{"formula": "initially clean a-HfO2 carrying 10.0 HF per square nanometre", "case": "recoil ejection of H from the surface, 1.19 nm² slab at 0 K, H launched along the outward normal from 2.12 Å below the top atom, 1 bond to substrate F", "xc": "r²SCAN", "remark": "a learned potential made the glass", "length of its H-F bond to the surface (before the kick) [Å]": 1.03, "Bader charge of the kicked H (before the kick) [e]": 0.76, "mean Bader charge of the F bonded to it (before the kick) [e]": -0.81}
{"formula": "H in a subsurface interstitial site below the Si-terminated (10-11) face of MoSi2 in its hexagonal form", "case": "1.4 hydrogen atoms per nm², in the most stable of the sites lying 2.15 to 4.3 Å under the surface", "xc": "rev-vdW-DF2", "remark": "this method missed its lab check on pure metals", "absorption energy (H taken from gaseous ½ H2, negative if exothermic) [eV]": 0.98, "energy relative to H on the surface [eV]": 1.42}
{"formula": "clean Co(0001)", "case": "C atom (bonded to O, and to 3 Co of the surface) of intact adsorbed CO, adsorbed at a surface density of 1.19 × 10¹⁴ per cm²", "xc": "PBEsol ΔSCF on r2SCAN+rVV10 geometries", "core-level C 1s binding energy (from the Fermi level, calibrated to one measured line) [eV]": 285.32}
{"formula": "amorphous InGaZnO4", "case": "Ga atom (bonded to 4 O; 3.29 Å from the defect) at an O vacancy with one H 4.2 Å away (charge -1; as H on metal; the missing O was bonded to 2 In, 1 Ga and 1 Zn; the metals nearest to the vacant site are In at 1.6 Å, In at 2.0 Å, Zn at 2.2 Å, Ga at 3.3 Å and Ga at 3.4 Å)", "xc": "r²SCAN", "remark": "not checked against measurements; a learned potential made the glass; metals trap two of the electrons, and in HSE06 such forms are almost never as stable as charge +1; without the cell's charged background, about 0.2 eV higher per unit of positive charge; with the core hole its sign may differ", "initial-state Ga 1s binding-energy shift (relative to its element's mean in the defect-free film) [eV]": -0.29, "initial-state Ga 1s binding-energy shift (relative to the same atom without the defect) [eV]": -0.03}
{"formula": "bare AlN(10-10)", "case": "ordered monolayer of the sulfonic acid C6H6O3S (R-SO3H → RSO3* + H*, R = phenyl, H* on a surface anion), 2.59 molecules per nm², 2 per cell", "xc": "optB88-vdW on rev-vdW-DF2 geometries", "remark": "not checked against measurements", "reaction energy per molecule (from the uncoated surface and the gas, negative if favourable) [eV]": -5.39}
{"formula": "non-crystalline HfF4", "case": "ligand transfer F* + TiCl4 → Cl* + TiFCl3, which hands Cl to a top Hf atom (originally bonded to 6 F), surface unit cell of 1.39 nm²", "xc": "transition-state theory on HSE06-D3(BJ)//r2SCAN+rVV10", "remark": "r2SCAN+rVV10 missed its lab check on barriers; a higher saddle may lie on the way; a lower path may exist; one site of one small amorphous model; the products lie above the transition state", "log10 of the rate constant of crossing the barrier in s⁻¹ (from the adsorbed state, 150 °C)": 10.9, "log10 of the rate constant of crossing the barrier in s⁻¹ (from the adsorbed state, 250 °C)": 11.2, "log10 of the rate constant of crossing the barrier in s⁻¹ (from the adsorbed state, 350 °C)": 11.3}
{"formula": "hydroxylated α-Al2O3(1-102), with 4.1 terminal OH and 4.1 bridging OH per nm², after adsorbing 3.3 HF per nm²", "case": "surface unit cell of 1.22 nm²", "xc": "r2SCAN+rVV10", "remark": "from a provisional projection; the starting surface has a lower form", "mean H-O ICOHP (added H bonded to 1 O) [eV]": -9.01, "mean H-O bond order ICOBI (added H bonded to 1 O)": 0.72}
{"formula": "gaseous PtHMe(cod)⁺", "case": "doublet, cation of: (1,5-cyclooctadiene)hydrido(methyl)platinum", "xc": "ωB97X-D3(BJ)", "Hirshfeld charge on the Pt atom [e]": 0.43, "Hirshfeld charge on the lone H on the central Pt [e]": -0.01, "Hirshfeld charge on the methyl ligand [e]": 0.09, "Hirshfeld charge on the 1,5-cyclooctadiene ligand [e]": 0.49, "Hirshfeld spin population on the Pt atom": 0.44, "Hirshfeld spin population on the lone H on the central Pt": -0.01}
{"formula": "a single Zn adatom on monolayer 1T-PtSe2", "xc": "transition-state theory on PBEsol with r2SCAN+rVV10's prefactor", "remark": "the same calculation in r2SCAN+rVV10 missed its lab check on barriers; only a scale, as the barrier is under 3 kT", "rate per path of hopping in the easiest direction (400 °C) [s⁻¹]": 4.5e+11}
{"formula": "non-crystalline TiSi2O6", "case": "one CO molecule, at one cell's bottleneck, in a ring of 3 Ti, 4 Si and 7 O atoms, centred 2.13 Å from the nearest atom of the undisturbed glass, closest contact C to O 2.46 Å", "xc": "r2SCAN on r2SCAN+rVV10 geometries", "remark": "not checked against measurements; a learned potential made the glass; counted from a lower form of the glass", "barrier to diffusion (highest point of the easiest path through the glass, relative to the lowest site) [eV]": 1.55}
{"formula": "Sc_Hf point defect in suspended monolayer 1T-HfS2", "xc": "HSE06", "remark": "depends on the cell's size; such values missed their lab check", "transition level above valence band (+1/0) [eV]": 0.16, "transition level below conduction band (+1/0) [eV]": 2.02, "transition level relative to the vacuum level (+1/0) [eV]": -6.89}
{"formula": "amorphous indium gallium oxide with an atomic In:Ga ratio of 3:1", "case": "O atom (bonded to 2 In and 2 Ga; 3.24 Å from the defect) at an O vacancy holding one H (charge +1; as H on metal; the missing O was bonded to 3 In and 1 Ga; nearest metals In at 2.1 Å, Ga at 2.2 Å, In at 2.2 Å, In at 2.5 Å and In at 3.4 Å)", "xc": "r²SCAN", "remark": "such values missed their lab check; a learned potential made the glass", "quadrupole coupling C_Q of ¹⁷O [MHz]": 1.01, "field-gradient asymmetry η": 0.62}